crystal; symmetry; system; method; result
BaGeAs2; #122; -; r²SCAN; bulk modulus K 44 GPa
Sr-Cu-Al compound Sr4Cu2Al3; #12; (110) facet, 15.5 Å film; r²SCAN; electronic density of states near the Fermi level (within about 0.2 eV) 0.659 states/eV per atom